Computed values

Ba4AgHgSnSb (P4/mmm) / r2SCAN+rVV10 / energy of formation: -0.81 eV per atom
Cd2GaC (P-31m) / r²SCAN / energy of formation: 0.07 eV per atom
GaCr$_{2}$B (P6$_{3}$/mmc) / r²SCAN / energy of formation: 0.01 eV per atom
Cd$_{4}$MgLi$_{2}$SiTe$_{8}$ (I$\bar{4}$m2) / r2SCAN+rVV10 / energy of formation: -0.58 eV per atom
Cs7Ag4 (P3) / r²SCAN / energy of formation: 0.03 eV per atom
Sc$_{3}$Gd$_{5}$O$_{12}$ (P$\bar{1}$) / r²SCAN / energy of formation: -3.74 eV per atom
Fe3Ge (Pm-3m) / r²SCAN / energy of formation: -0.07 eV per atom
MgAgF$_{5}$ (C2/c) / r²SCAN / energy of formation: -2.29 eV per atom
Te$_{5}$S (C2) / HSE / energy of formation: 0.03 eV per atom
CuKS$_{2}$ (Cmcm) / r²SCAN / energy of formation: -0.68 eV per atom
GeTe$_{2}$Se$_{2}$S$_{6}$O$_{18}$F$_{6}$ (P$\bar{1}$) / HSE06+D3 / energy of formation: -1.32 eV per atom
Nb$_{3}$Se$_{2}$ (I4/mmm) / vdW-DF-cx / energy of formation: -0.63 eV per atom
CuNaSi$_{6}$As$_{6}$ (P2/m) / r²SCAN / energy of formation: -0.13 eV per atom
AuMg$_{2}$ (P6$_{2}$22) / r²SCAN / energy of formation: -0.41 eV per atom
ThLaBaTe$_{3}$ (P3m1) / r²SCAN / energy of formation: -1.68 eV per atom
Sr$_{11}$O$_{9}$ (R$\bar{3}$m) / r2SCAN+rVV10 / energy of formation: -2.69 eV per atom